Simulation summary

We ran RPBE ΔSCF on r²SCAN+rVV10 geometries on a surface Co atom (bonded to 9 Co, and to Cl and Mo of the adsorbate; level with the adsorbate-free surface's top heavy atom; one of 4 alike) beside reacted MoCl5 (split into Cl4Mo (on Co) and Cl (on Co)) on bare Co(0001) (coverage 1.19 per nm²) (remark: its lab check passed, but had no case like this; its calibration, in a metal, may not carry over; other products may be lower; about the mean of a spin-split line) and found that its Co 2p3/2 core-electron binding energy (CEBE) from E_F on a scale anchored to one measured line is 777.97 eV.
We ran r²SCAN ΔSCF on r²SCAN+rVV10 geometries on a surface Co atom (bonded to 7 Si, and to Cl of the adsorbate; 0.5 Å below the adsorbate-free surface's top heavy atom) beside reacted Si2Cl6 (split into Cl5Si2 (on Co) and Cl (on Co and Si)) on bare CoSi2(111), ending in a Si-Co-Si trilayer (coverage 0.91 per nm²) (remark: its lab check passed, but had no case like this; its calibration, in a metal, may not carry over; other products may be lower) and found that its Co 2p3/2 core-electron binding energy (CEBE) from E_F on a scale anchored to one measured line is 778.25 eV.